{"formula": "initial complex of MoBr4 with SiCl4 on the gas-phase ligand-exchange pathway to MoBr3Cl + SiBrCl3", "case": "triplet", "xc": "PBE0-D3(BJ)//ωB97X-D3(BJ)", "remark": "not checked against measurements", "relative enthalpy ΔH at 298 K (isolated reactants taken as zero) [kJ/mol]": -12.4}